Computed values

## (101)-oriented alpha-cristobalite SiO₂ with 4.9 surface NH₂ sites per nm², band of the N-H stretch of weakly hydrogen-bonded NH bonded to two Si (one mode per cell) at the reacting site after the step N-H* + SiMe3(NMe2) → N-SiMe3* + HNMe2, cell covering 1.6 square nanometres
rev-vdW-DF2 results
remark: one of several forms of this termination; the product may have lower forms
mean length of the stretching bonds: 1.032 Å

## bare buckled-dimer Si(100)-p(2×2) surface, band of the symmetric Si-C stretch of CH3 bonded to Si (one mode per cell) at the reacting site after the step SiMe3Cl → SiMe3* + Cl*, cell covering 1.2 square nanometres
r²SCAN+rVV10 results
remark: the product may have lower forms
mean length of the stretching bonds: 1.872 Å
Cartesian force constant between the bond's two atoms (along the bond): 14.1 eV/Å²
share of the named motion in the band: 80 %

## β-Si₃N₄(0001) covered with NH₂ (6.0 nm⁻²) and NH (6.0 nm⁻²), band of the Mo-N stretch of N bonded to Mo and Si (mixed with the twist of NH2 bonded to two Si; Si-N stretch of N bonded to Mo and Si; one mode per cell) at the reacting site before the step N-MoF5* + N2H4 → N-MoF4(NHNH2)* + HF (earlier: MoF6 binds at N-H and loses F as HF; one surface proton had also moved), cell covering 1.5 square nanometres
PBEsol results
mean length of the stretching bonds: 1.784 Å